Computed values

loss of one H atom from adsorbed CHOH to the Rh(111) surface, leaving COH* and H* by harmonic transition-state theory on rev-vdW-DF2 (remark: this method missed its lab check on barriers) => log10 k_f(200 °C) in s⁻¹ 13.0, log10 k_f(300 °C) in s⁻¹ 13.0, log10 k_f(400 °C) in s⁻¹ 13.0, log10 k_b (s⁻¹ per site, unit coverages) at 300 °C 4.1